Relaxed structures from a DFT study of these cases:
- C on N's site with added H near the interface of Al2O3 on GaN(0001)
- C on N's site near the interface of Al2O3 on GaN(0001)

They can include metastable forms and reference structures, such as a clean host or a free molecule. Learned potentials proposed many of the starting structures, and made any amorphous part.

A periodic cell (Al52CGa75H4N74O79, charge +2, net moment 1 μB), relaxed in r2SCAN:
285
Lattice="11.4785 0 0 -0.4415 11.47 0 -0.3313 -0.3754 23.6772" pbc="T T T"
N 7.859 5.496 0.04
N 8.734 2.454 0.101
N 2.53 4.009 0.062
N 10.95 4.779 0.088
N 6.538 0.173 0.228
N 0.341 1.692 0.169
N 4.751 6.268 0.174
N 1.694 7.058 0.204
N 6.973 8.554 0.167
N 3.906 9.368 0.187
N 10.043 7.828 0.273
N 9.156 10.881 0.29
Ga 5.162 1.492 0.654
Ga 2.16 2.204 0.678
Ga 10.474 3.004 0.731
Ga 7.354 3.736 0.657
Ga 4.31 4.468 0.734
Ga 0.359 8.381 0.713
Ga 2.55 10.643 0.71
Ga 8.299 0.731 0.832
Ga 1.217 5.239 0.751
Ga 9.582 5.99 0.762
Ga 6.559 6.747 0.759
Ga 3.478 7.575 0.792
Ga 5.673 9.83 0.808
Ga 10.971 11.347 0.765
Ga 8.699 9.075 0.88
N 0.384 8.403 2.623
N 5.194 1.453 2.659
N 2.111 2.217 2.664
N 10.496 2.948 2.688
N 7.403 3.732 2.674
N 4.303 4.497 2.712
N 1.213 5.263 2.706
N 9.632 5.998 2.729
N 6.532 6.786 2.738
N 2.555 10.647 2.694
N 10.957 11.385 2.722
N 8.29 0.676 2.77
N 3.42 7.566 2.761
N 5.659 9.85 2.762
N 8.768 9.057 2.852
Ga 6.506 0.191 3.342
Ga 3.439 0.963 3.319
Ga 0.356 1.702 3.335
Ga 8.727 2.475 3.344
Ga 5.644 3.228 3.316
Ga 2.538 3.995 3.341
Ga 7.859 5.501 3.33
Ga 4.756 6.274 3.321
Ga 1.624 7.088 3.293
Ga 10.168 7.776 3.26
Ga 3.866 9.369 3.322
Ga 0.808 10.136 3.339
Ga 10.941 4.702 3.366
Ga 6.971 8.561 3.372
Ga 9.194 10.884 3.36
C 0.794 6.908 5.125
N 10.835 7.311 5.129
N 6.503 0.185 5.305
N 3.437 0.974 5.29
N 0.357 1.671 5.304
N 8.707 2.443 5.311
N 5.646 3.256 5.288
N 2.521 4.01 5.314
N 10.891 4.551 5.322
N 7.895 5.543 5.3
N 4.753 6.297 5.298
N 6.957 8.585 5.338
N 3.844 9.379 5.3
N 0.809 10.192 5.312
N 9.199 10.893 5.334
Ga 5.19 1.481 5.944
Ga 7.413 3.744 5.945
Ga 4.293 4.495 5.93
Ga -0.082 -0.045 6.011
Ga 8.251 0.709 5.964
Ga 2.098 2.217 5.971
Ga 10.475 2.855 5.997
Ga 1.121 5.168 6.017
Ga 9.69 5.888 5.966
Ga 6.57 6.775 5.957
Ga 3.658 7.65 6.022
Ga 5.61 9.91 5.958
Ga 2.565 10.702 5.98
Ga 8.526 9.316 6.079
Ga 0.426 8.594 6.167
N 8.289 0.649 7.911
N 5.179 1.451 7.888
N 2.092 2.196 7.932
N 7.421 3.737 7.893
N 4.306 4.506 7.867
N 9.62 6.014 7.9
N 6.536 6.805 7.889
N 3.406 7.567 7.889
N 8.766 9.08 7.925
N 5.622 9.868 7.896
N 2.53 10.637 7.922
N -0.071 -0.101 7.959
N 10.507 2.921 7.955
N 1.2 5.234 7.979
N 0.354 8.35 8.013
Ga 5.639 3.234 8.508
Ga 4.772 6.271 8.509
Ga 6.949 8.596 8.546
Ga 6.504 0.201 8.568
Ga 3.428 0.947 8.597
Ga 8.727 2.439 8.563
Ga 2.57 3.965 8.563
Ga 10.893 4.715 8.61
Ga 7.848 5.517 8.566
Ga 1.663 7.021 8.596
Ga 10.061 7.761 8.609
Ga 3.85 9.382 8.568
Ga 9.206 10.9 8.62
Ga 0.352 1.671 8.66
Ga 0.805 10.13 8.696
N 5.634 3.255 10.425
N 4.779 6.321 10.412
N 6.484 0.243 10.5
N 3.4 0.924 10.541
N 8.735 2.44 10.49
N 2.602 3.971 10.512
N 7.817 5.532 10.517
N 10.068 7.749 10.54
N 6.989 8.664 10.453
N 3.849 9.371 10.485
N 9.219 10.882 10.541
N 0.347 1.632 10.641
N 10.869 4.736 10.566
N 1.695 7.025 10.556
N 0.805 10.027 10.62
Ga 1.222 5.207 11.021
Ga 7.392 3.716 11.061
Ga 4.378 4.55 11.084
Ga 6.511 6.86 11.092
Ga 3.487 7.583 11.105
Ga 8.773 9.106 11.117
Ga 5.632 9.922 11.08
Ga 8.269 0.663 11.201
Ga 5.15 1.523 11.176
Ga 2.128 2.21 11.229
Ga 10.47 2.919 11.169
Ga 2.546 10.618 11.241
Ga 9.533 6.014 11.3
Ga 0.339 8.234 11.278
Ga -0.513 11.279 11.344
H 8.292 0.577 12.729
O 1.102 5.036 12.842
O 6.593 7.397 12.838
O 4.795 1.944 12.937
O 7.321 3.369 12.874
O 4.789 4.787 12.909
O 3.888 7.508 12.891
O 9.082 8.962 12.93
O 5.33 10.004 12.881
O 1.834 2.459 13.053
O 10.392 3.006 13.089
O 9.037 6.132 13.137
O -0.251 10.719 13.118
O 2.558 10.837 13.103
O 0.23 7.853 13.161
Al 8.148 7.676 13.687
Al 5.606 3.31 13.751
Al 0.505 3.602 13.808
Al 5.3 8.391 13.824
Al 8.722 2.908 13.904
Al 4.039 6.065 13.925
Al 0.846 6.385 13.953
Al 4.165 10.908 13.956
Al 10.572 9.207 14.1
Al 1.136 11.142 14.336
Al 2.839 2.406 14.54
O 8.657 1.329 14.748
O -0.282 5.232 14.83
O 2.439 6.199 14.759
Al 9.349 5.738 14.925
O 6.968 8.632 14.858
O 5.541 0.485 15.013
O 4.121 3.609 14.985
O 4.255 9.43 14.978
O 5.091 6.865 15.062
O 9.652 7.63 15.101
O 3.053 0.743 15.214
O 0.425 0.783 15.206
O 6.662 2.985 15.221
O 8.982 4.023 15.193
O 0.709 9.613 15.233
O 9.441 10.253 15.229
Al 10.148 0.511 15.387
O 1.362 3.152 15.363
Al 7.031 1.18 15.598
O 7.539 5.956 15.643
Al 7.957 9.652 15.955
Al 6.507 7.326 16.135
Al 7.461 4.234 16.287
Al 4.508 0.853 16.505
Al 2.434 6.511 16.505
Al -0.14 5.095 16.639
O 7.254 11.107 16.57
Al 0.623 1.999 16.65
Al 4.336 3.977 16.718
Al 4.08 9.175 16.67
O 10.319 1.485 16.842
O 0.744 6.558 16.857
O 2.605 8.228 16.852
Al 0.974 9.073 16.89
O 9.74 5.833 16.965
Al 9.618 7.617 17.028
O 7.969 8.277 17.087
O 6.149 1.46 17.21
O 3.807 2.38 17.266
O 5.915 4.545 17.35
O 3.216 5.221 17.413
O 5.334 8.066 17.352
O 10.759 8.912 17.436
O 0.031 3.594 17.519
O 3.985 10.768 17.465
O 8.493 3.835 17.777
Al 9.527 2.464 18.043
Al 7.134 0.379 18.088
O 1.513 1.42 18.134
O 1.554 9.859 18.467
Al 9.056 5.369 18.702
O 8.481 1.193 18.776
Al 3.287 2.326 18.954
O 9.694 7.225 19.009
Al 5.073 7.686 19.063
Al 10.267 9.321 19.112
Al 1.532 -0.014 19.198
Al 5.885 4.647 19.176
O 5.903 10.803 19.261
O -0.632 11.034 19.301
Al 0.312 3.471 19.381
O 2.141 3.687 19.371
Al 2.923 5.333 19.371
O 4.644 6.02 19.422
O 1.662 6.651 19.444
O 3.749 8.821 19.434
O 8.679 10.131 19.37
Al 4.093 10.663 19.362
O 10.553 2.209 19.5
O 10.693 4.959 19.481
O 3.401 0.614 19.599
Al 1.944 8.454 19.641
Al 9.86 0.509 19.684
O 4.808 3.28 19.655
O 7.521 5.218 19.702
Al -0.2 6.677 19.82
O 6.495 8.101 19.945
Al 7.108 9.696 19.872
O 0.11 8.519 20.078
O 1.582 -0.264 21.122
O 6.718 2.073 21.344
O 0.532 3.612 21.308
O 3.033 5.158 21.306
O 3.981 10.632 21.331
O 9.324 0.632 21.421
Al 5.233 2.943 21.527
O 5.796 4.77 21.542
O 2.037 8.656 21.465
O 3.414 2.296 21.551
O 8.943 3.856 21.571
Al 7.589 5.13 21.629
O 10.785 6.33 21.56
O 7.231 9.762 21.647
Al 3.17 0.47 21.654
O 8.009 6.916 21.727
O 10.018 9.266 21.74
Al 0.473 9.608 21.727
Al 2.235 3.648 21.837
O 4.832 7.646 21.759
Al 8.336 2.13 21.883
Al 10.597 4.52 21.868
Al 6.628 8.071 21.884
Al 4.475 5.9 21.978
Al 3.663 9.009 21.995
Al 9.616 7.529 22.118
Al 8.759 10.478 22.138
H -0.001 1.295 22.824
H 6.239 -0.232 22.883
H 1.394 6.686 22.86
N 3.097 0.524 23.643
N 5.262 2.87 23.654
N 0.472 9.746 23.669

A periodic cell (Al52CGa75H4N74O79, charge +3), relaxed in r2SCAN:
285
Lattice="11.4785 0 0 -0.4415 11.47 0 -0.3313 -0.3754 23.6772" pbc="T T T"
N 8.732 2.463 0.1
N 2.524 4.023 0.073
N 10.951 4.789 0.1
N 7.858 5.502 0.052
N 6.535 0.182 0.222
N 0.34 1.701 0.163
N 4.752 6.274 0.176
N 1.696 7.067 0.22
N 6.967 8.56 0.165
N 3.905 9.376 0.179
N 10.041 7.837 0.293
N 9.151 10.894 0.282
Ga 5.159 1.499 0.646
Ga 2.159 2.212 0.671
Ga 10.471 3.008 0.723
Ga 7.35 3.74 0.654
Ga 4.31 4.474 0.731
Ga 0.362 8.395 0.703
Ga 2.553 10.653 0.697
Ga 8.294 0.741 0.823
Ga 1.215 5.252 0.758
Ga 9.578 5.993 0.759
Ga 6.558 6.753 0.755
Ga 3.49 7.586 0.778
Ga 5.67 9.841 0.796
Ga 10.965 11.358 0.75
Ga 8.685 9.096 0.861
N 0.385 8.412 2.632
N 5.192 1.458 2.656
N 2.107 2.226 2.663
N 10.492 2.948 2.684
N 7.402 3.736 2.676
N 4.3 4.502 2.714
N 6.534 6.791 2.737
N 2.557 10.654 2.687
N 10.95 11.393 2.712
N 8.285 0.682 2.764
N 1.208 5.29 2.758
N 9.633 6.006 2.752
N 3.435 7.579 2.758
N 8.755 9.075 2.842
N 5.66 9.859 2.754
Ga 10.144 7.801 3.174
Ga 6.503 0.198 3.336
Ga 3.439 0.97 3.312
Ga 0.355 1.706 3.33
Ga 8.72 2.476 3.341
Ga 5.643 3.229 3.313
Ga 2.546 3.993 3.348
Ga 7.848 5.5 3.331
Ga 4.764 6.273 3.317
Ga 1.654 7.125 3.263
Ga 3.873 9.385 3.314
Ga 0.809 10.16 3.313
Ga 10.926 4.688 3.37
Ga 6.961 8.567 3.366
Ga 9.189 10.897 3.353
C 0.713 6.829 5.107
N 10.891 7.218 5.128
N 6.5 0.182 5.3
N 3.435 0.964 5.285
N 0.358 1.66 5.3
N 8.7 2.433 5.308
N 5.64 3.246 5.286
N 2.527 3.99 5.317
N 10.877 4.514 5.325
N 7.887 5.527 5.299
N 4.768 6.283 5.294
N 6.945 8.58 5.333
N 3.842 9.376 5.293
N 0.809 10.192 5.287
N 9.196 10.888 5.328
Ga 5.187 1.475 5.945
Ga 7.401 3.726 5.949
Ga 4.297 4.486 5.936
Ga 11.385 -0.042 6.014
Ga 8.241 0.705 5.966
Ga 2.1 2.197 5.976
Ga 10.464 2.823 6.006
Ga 1.112 5.096 6.027
Ga 9.662 5.818 5.99
Ga 6.58 6.767 5.962
Ga 3.728 7.653 6.03
Ga 5.607 9.915 5.958
Ga 2.575 10.699 5.982
Ga 8.49 9.333 6.083
Ga 0.407 8.648 6.16
N 8.287 0.637 7.91
N 5.176 1.44 7.886
N 2.089 2.184 7.932
N 7.418 3.725 7.895
N 4.305 4.496 7.868
N 9.616 5.995 7.905
N 6.536 6.795 7.89
N 3.405 7.557 7.878
N 8.767 9.068 7.917
N 5.62 9.859 7.893
N 2.526 10.625 7.917
N -0.072 -0.116 7.954
N 10.504 2.905 7.957
N 1.196 5.22 7.971
N 0.354 8.332 7.973
Ga 5.637 3.221 8.515
Ga 4.774 6.257 8.516
Ga 6.502 0.194 8.574
Ga 3.427 0.937 8.602
Ga 8.724 2.426 8.572
Ga 2.573 3.951 8.568
Ga 10.89 4.696 8.622
Ga 7.839 5.503 8.579
Ga 1.669 7.001 8.592
Ga 10.051 7.744 8.609
Ga 6.945 8.586 8.553
Ga 3.85 9.376 8.572
Ga 9.204 10.891 8.626
Ga 0.352 1.658 8.668
Ga 0.805 10.122 8.7
N 5.632 3.245 10.427
N 4.778 6.314 10.414
N 6.483 0.237 10.502
N 3.399 0.913 10.54
N 8.735 2.43 10.495
N 2.601 3.963 10.511
N 7.815 5.524 10.522
N 1.694 7.017 10.542
N 10.068 7.741 10.531
N 6.988 8.657 10.454
N 3.848 9.363 10.482
N 9.219 10.874 10.541
N 0.345 1.62 10.641
N 10.868 4.726 10.568
N 0.802 10.014 10.614
Ga 1.222 5.199 11.025
Ga 7.391 3.706 11.067
Ga 4.378 4.541 11.089
Ga 6.509 6.853 11.103
Ga 3.486 7.577 11.106
Ga 8.772 9.099 11.121
Ga 5.63 9.917 11.087
Ga 8.267 0.654 11.21
Ga 5.147 1.514 11.182
Ga 2.127 2.2 11.229
Ga 10.469 2.908 11.18
Ga 2.544 10.607 11.246
Ga 9.533 6.006 11.307
Ga 0.338 8.224 11.28
Ga -0.514 11.269 11.351
H 8.293 0.556 12.736
O 1.105 5.036 12.842
O 6.592 7.4 12.842
O 4.783 1.942 12.94
O 7.322 3.356 12.875
O 4.802 4.786 12.907
O 3.892 7.509 12.889
O 9.086 8.955 12.928
O 5.319 10.012 12.882
O 1.834 2.454 13.046
O 10.396 3.005 13.093
O 9.039 6.13 13.137
O -0.25 10.714 13.121
O 2.551 10.825 13.1
O 0.232 7.843 13.152
Al 8.148 7.675 13.695
Al 5.61 3.305 13.756
Al 0.512 3.6 13.812
Al 5.298 8.403 13.829
Al 8.724 2.909 13.913
Al 4.053 6.066 13.921
Al 0.856 6.385 13.958
Al 4.155 10.925 13.966
Al 10.572 9.202 14.108
Al 1.138 11.124 14.347
Al 2.853 2.393 14.524
O 8.667 1.329 14.75
O -0.27 5.232 14.836
O 2.454 6.191 14.752
Al 9.358 5.74 14.928
O 6.968 8.64 14.858
O 5.556 0.491 15.014
O 4.128 3.603 14.98
O 4.257 9.441 14.981
O 5.092 6.871 15.066
O 9.649 7.632 15.1
O 3.078 0.725 15.197
O 0.443 0.768 15.229
O 6.672 2.988 15.22
O 8.983 4.031 15.195
O 0.706 9.584 15.229
O 9.444 10.26 15.231
Al 10.161 0.518 15.396
O 1.379 3.141 15.353
Al 7.043 1.184 15.602
O 7.546 5.967 15.65
Al 7.958 9.662 15.954
Al 6.508 7.335 16.139
Al 7.46 4.244 16.285
Al 4.522 0.858 16.505
Al 2.46 6.526 16.491
Al -0.116 5.136 16.644
O 7.26 11.115 16.576
Al 0.637 2.022 16.654
Al 4.33 3.978 16.713
Al 4.092 9.191 16.673
O 10.328 1.532 16.83
O 0.753 6.632 16.806
O 2.634 8.232 16.858
Al 0.968 9.01 16.882
O 9.756 5.843 16.973
Al 9.607 7.624 17.03
O 7.964 8.288 17.09
O 6.156 1.471 17.213
O 3.807 2.381 17.261
O 5.909 4.552 17.343
O 3.202 5.22 17.412
O 5.34 8.076 17.358
O 10.747 8.915 17.436
O 0.086 3.64 17.523
O 3.994 10.78 17.473
O 8.492 3.85 17.779
Al 9.509 2.469 18.044
Al 7.132 0.383 18.091
O 1.524 1.436 18.143
O 1.546 9.845 18.457
Al 9.057 5.378 18.709
O 8.483 1.193 18.776
Al 3.272 2.325 18.944
O 9.686 7.223 19.02
Al 5.072 7.691 19.065
Al 10.271 9.336 19.106
Al 1.537 -0.019 19.184
Al 5.88 4.649 19.165
O 5.908 10.806 19.267
O -0.629 11.049 19.289
Al 0.315 3.482 19.38
O 2.145 3.692 19.396
Al 2.917 5.341 19.371
O 4.639 6.024 19.422
O 1.647 6.655 19.434
O 8.687 10.138 19.392
Al 4.099 10.67 19.367
O 10.551 2.225 19.488
O 10.685 4.963 19.509
O 3.75 8.827 19.451
O 3.4 0.617 19.605
Al 1.94 8.458 19.639
Al 9.867 0.521 19.685
O 4.805 3.284 19.654
O 7.514 5.22 19.704
Al -0.21 6.688 19.834
O 6.497 8.101 19.948
Al 7.111 9.696 19.87
O 0.102 8.529 20.084
O 1.581 -0.265 21.119
O 6.715 2.078 21.348
O 0.528 3.609 21.319
O 3.025 5.176 21.313
O 3.982 10.641 21.336
O 9.33 0.646 21.421
Al 5.23 2.949 21.515
O 2.032 8.653 21.467
Al 3.166 0.477 21.645
O 3.414 2.305 21.563
O 8.941 3.865 21.581
O 5.794 4.773 21.552
Al 7.585 5.134 21.619
O 10.791 6.343 21.58
O 7.228 9.766 21.648
O 8.009 6.918 21.738
Al 0.472 9.611 21.721
Al 2.233 3.657 21.829
O 4.832 7.65 21.763
O 10.019 9.27 21.758
Al 8.335 2.138 21.88
Al 10.597 4.529 21.86
Al 6.626 8.074 21.877
Al 4.475 5.905 21.974
Al 3.662 9.013 21.98
Al 9.613 7.537 22.128
Al 8.757 10.486 22.125
H -0.001 1.308 22.818
H 6.234 -0.222 22.876
H 1.393 6.686 22.875
N 3.093 0.534 23.641
N 5.26 2.877 23.659
N 0.472 9.754 23.671

A periodic cell (Al52CGa75H4N74O79, charge +3), relaxed in r2SCAN:
285
Lattice="11.4785 0 0 -0.4415 11.47 0 -0.3313 -0.3754 23.6772" pbc="T T T"
N 5.597 3.238 0.004
N 0.797 10.09 0.044
N 8.738 2.462 0.119
N 2.529 4.006 0.072
N 10.948 4.788 0.116
N 7.86 5.498 0.059
N 6.541 0.176 0.233
N 0.337 1.69 0.189
N 4.753 6.264 0.175
N 1.687 7.065 0.247
N 6.966 8.554 0.159
N 3.908 9.372 0.181
N 10.043 7.833 0.306
N 9.154 10.893 0.287
Ga 5.158 1.481 0.666
Ga 2.159 2.196 0.687
Ga 7.355 3.738 0.673
Ga 4.308 4.47 0.738
Ga 2.547 10.63 0.73
Ga 8.3 0.735 0.844
Ga 10.476 3.011 0.756
Ga 1.222 5.242 0.767
Ga 9.577 6.003 0.796
Ga 6.557 6.753 0.766
Ga 3.489 7.582 0.787
Ga 0.344 8.361 0.811
Ga 5.672 9.832 0.811
Ga 10.966 11.339 0.786
Ga 8.684 9.09 0.879
N 5.187 1.441 2.671
N 2.112 2.2 2.67
N 10.504 2.97 2.719
N 7.399 3.728 2.687
N 4.307 4.49 2.718
N 1.228 5.256 2.73
N 6.538 6.788 2.737
N 3.456 7.57 2.735
N 2.544 10.621 2.711
N 10.957 11.374 2.74
N 8.293 0.692 2.779
N 9.618 6.013 2.761
N 0.356 8.332 2.766
N 8.73 9.092 2.813
N 5.658 9.859 2.759
Ga 3.434 0.937 3.334
Ga 5.642 3.213 3.325
Ga 4.771 6.272 3.341
Ga 6.513 0.188 3.36
Ga 0.356 1.696 3.352
Ga 8.732 2.483 3.366
Ga 2.548 3.97 3.352
Ga 10.945 4.742 3.385
Ga 7.846 5.495 3.356
Ga 1.698 7.044 3.354
Ga 10.063 7.8 3.384
Ga 6.962 8.57 3.395
Ga 3.882 9.364 3.357
Ga 0.8 10.115 3.395
Ga 9.184 10.886 3.392
N 6.521 0.189 5.316
N 3.422 0.935 5.3
N 0.341 1.687 5.317
N 8.73 2.462 5.327
N 5.636 3.226 5.295
N 2.533 3.967 5.316
N 10.915 4.716 5.342
N 7.845 5.511 5.314
N 4.769 6.289 5.304
N 10.048 7.806 5.343
N 6.968 8.588 5.346
N 3.892 9.378 5.319
N 0.777 10.111 5.347
N 9.183 10.879 5.348
C 1.661 7.023 5.357
Ga 5.18 1.449 5.945
Ga 4.3 4.503 5.922
Ga 3.451 7.596 5.933
Ga 11.378 -0.077 6
Ga 8.283 0.684 5.963
Ga 2.092 2.19 5.98
Ga 10.49 2.946 5.989
Ga 7.399 3.734 5.953
Ga 1.189 5.242 6.001
Ga 9.606 6.015 5.972
Ga 6.537 6.798 5.951
Ga 0.318 8.339 6.008
Ga 8.735 9.101 5.981
Ga 5.647 9.885 5.958
Ga 2.543 10.63 5.973
N 8.293 0.658 7.916
N 5.173 1.442 7.891
N 2.091 2.188 7.934
N 10.512 2.936 7.946
N 7.412 3.729 7.903
N 4.307 4.503 7.864
N 9.603 6.011 7.918
N 6.538 6.807 7.89
N 3.426 7.571 7.896
N 8.761 9.083 7.928
N 5.632 9.876 7.904
N 2.529 10.623 7.919
N -0.077 -0.104 7.951
N 1.203 5.235 7.976
N 0.334 8.312 7.955
Ga 5.632 3.225 8.505
Ga 4.769 6.283 8.489
Ga 6.972 8.604 8.525
Ga 3.862 9.363 8.544
Ga 6.511 0.197 8.555
Ga 3.422 0.925 8.59
Ga 0.348 1.662 8.647
Ga 8.735 2.441 8.551
Ga 2.57 3.962 8.554
Ga 10.894 4.731 8.601
Ga 7.84 5.516 8.568
Ga 1.673 7.037 8.579
Ga 10.054 7.771 8.605
Ga 0.791 10.083 8.631
Ga 9.194 10.871 8.587
N 5.627 3.25 10.423
N 4.778 6.316 10.403
N 6.983 8.663 10.448
N 6.485 0.246 10.499
N 3.397 0.918 10.534
N 8.737 2.439 10.487
N 2.599 3.968 10.503
N 7.81 5.529 10.52
N 1.695 7.023 10.549
N 10.064 7.744 10.545
N 3.85 9.37 10.472
N 9.218 10.88 10.532
N 0.344 1.627 10.628
N 10.867 4.736 10.562
N 0.797 10.01 10.581
Ga 1.219 5.209 11.015
Ga 7.387 3.716 11.057
Ga 4.371 4.55 11.079
Ga 6.506 6.862 11.088
Ga 3.483 7.584 11.096
Ga 8.768 9.103 11.113
Ga 5.627 9.918 11.075
Ga 8.274 0.663 11.169
Ga 5.14 1.517 11.172
Ga 2.122 2.204 11.217
Ga 10.475 2.921 11.167
Ga 2.534 10.604 11.222
Ga 9.531 6.012 11.303
Ga 0.335 8.228 11.272
Ga -0.51 11.269 11.324
H 8.301 0.544 12.715
O 1.108 5.035 12.837
O 6.589 7.401 12.834
O 4.792 1.937 12.935
O 7.321 3.357 12.865
O 4.792 4.784 12.902
O 3.892 7.513 12.882
O 9.079 8.96 12.926
O 5.319 10.016 12.873
O 1.837 2.454 13.038
O 10.398 3.01 13.084
O 9.035 6.127 13.139
O -0.249 10.713 13.103
O 2.547 10.823 13.083
O 0.228 7.846 13.154
Al 5.61 3.306 13.749
Al 8.145 7.672 13.687
Al 0.515 3.602 13.804
Al 5.297 8.405 13.82
Al 8.727 2.92 13.899
Al 4.048 6.072 13.914
Al 0.855 6.384 13.95
Al 4.146 10.924 13.955
Al 10.574 9.195 14.098
Al 1.138 11.12 14.331
Al 2.85 2.389 14.518
O 8.666 1.317 14.705
O -0.269 5.232 14.834
O 2.451 6.192 14.75
Al 9.357 5.741 14.929
O 6.967 8.638 14.852
O 5.556 0.488 15.001
O 4.131 3.592 14.976
O 4.257 9.443 14.974
O 5.091 6.872 15.059
O 9.647 7.633 15.099
O 3.081 0.719 15.183
O 0.443 0.766 15.215
O 6.679 2.982 15.211
O 8.984 4.028 15.192
O 0.705 9.587 15.225
O 9.447 10.257 15.218
O 1.379 3.136 15.348
Al 10.162 0.514 15.374
Al 7.044 1.179 15.588
O 7.542 5.962 15.649
Al 7.963 9.657 15.944
Al 6.506 7.334 16.134
Al 7.46 4.239 16.282
Al 4.522 0.852 16.497
Al 2.454 6.521 16.491
Al 0.633 2.016 16.646
Al -0.12 5.128 16.643
O 7.269 11.117 16.56
Al 4.327 3.973 16.708
Al 4.089 9.185 16.667
O 10.315 1.532 16.807
O 0.751 6.618 16.819
O 2.628 8.231 16.85
Al 0.967 9.018 16.881
O 9.751 5.839 16.966
Al 9.607 7.622 17.033
O 7.963 8.289 17.085
O 6.158 1.463 17.201
O 3.806 2.373 17.255
O 5.907 4.541 17.338
O 3.201 5.214 17.409
O 5.336 8.071 17.355
O 10.746 8.916 17.436
O 0.08 3.628 17.518
O 3.991 10.776 17.469
O 8.49 3.845 17.776
Al 9.51 2.464 18.037
Al 7.134 0.375 18.08
O 1.523 1.422 18.133
O 1.544 9.84 18.463
Al 9.055 5.375 18.705
O 8.482 1.188 18.771
Al 3.259 2.311 18.931
O 9.683 7.219 19.013
Al 5.07 7.686 19.065
Al 10.274 9.335 19.11
Al 1.536 -0.027 19.192
Al 5.88 4.643 19.159
O 5.907 10.803 19.259
O -0.63 11.048 19.295
Al 0.308 3.483 19.381
O 2.141 3.681 19.393
Al 2.916 5.334 19.371
O 4.64 6.016 19.419
O 1.648 6.648 19.44
O 3.746 8.821 19.449
O 8.687 10.136 19.39
Al 4.095 10.663 19.366
O 10.55 2.219 19.482
O 10.686 4.962 19.493
O 3.389 0.609 19.607
Al 1.935 8.452 19.647
Al 9.863 0.518 19.688
O 4.807 3.272 19.65
O 7.512 5.212 19.705
Al -0.213 6.682 19.834
O 6.496 8.099 19.948
Al 7.111 9.694 19.872
O 0.099 8.52 20.089
O 1.577 -0.282 21.139
O 0.524 3.611 21.321
O 3.03 5.159 21.31
O 3.981 10.634 21.335
O 9.327 0.645 21.425
O 6.713 2.072 21.374
Al 5.222 2.945 21.501
O 2.031 8.642 21.477
O 3.419 2.294 21.572
O 8.942 3.86 21.587
O 5.794 4.762 21.558
Al 7.587 5.132 21.625
O 10.787 6.333 21.58
O 7.233 9.763 21.649
Al 3.163 0.462 21.661
O 8.015 6.915 21.742
Al 2.231 3.647 21.832
O 4.831 7.642 21.759
O 10.025 9.268 21.769
Al 0.47 9.591 21.754
Al 8.34 2.136 21.898
Al 10.596 4.526 21.884
Al 6.628 8.071 21.881
Al 4.474 5.899 21.975
Al 3.663 9.008 21.987
Al 9.622 7.533 22.145
Al 8.76 10.485 22.136
H -0.017 1.295 22.844
H 6.241 -0.224 22.888
H 1.351 6.724 22.903
N 3.092 0.515 23.656
